Simulation summary

crystal & space group & method & mean distance from the Mo site to its 3 nearest neighbours [Å] \\
\hline
Hf4VMoN4 & Cm & r2SCAN meta-GGA & 2.125 \\